Simulation summary

Calculations on C3H7NO2 (solvent: water) (singlet, protonated at amine N; ligand, in any protonation state: L-alaninate) with ωB97M-V/SMD//B3LYP-D4 with no outer waters yield an ε_HOMO of -9.935 eV, an energy of the lowest unoccupied molecular orbital (which may be diffuse) of 1.035 eV, a ΔG_solv (implicit solvent) of -184.0 kJ mol⁻¹ and a dipole moment of 15.22 D.

Calculations on aqueous [Ce(C10H12N2O8)(H2O)2]⁻ (distorted dodecahedral, doublet, ligand bound by 2 amine N and 4 carboxyl O; ligand, in any protonation state: ethylenediaminetetraacetate) with ωB97M-V/SMD//B3LYP-D4 with no outer waters yield an ε_HOMO of -8.204 eV, an energy of the lowest unoccupied molecular orbital (which may be diffuse) of 0.542 eV, a ΔG_solv (implicit solvent) of -420.0 kJ mol⁻¹ and a μ (center-of-mass origin) of 5.95 D.